We ran r²SCAN on Ga4AlNAs4 (No. 160) (remark: doubtful: it includes the strain energy of another functional's geometry) and found that its formation energy is -0.32 eV per atom.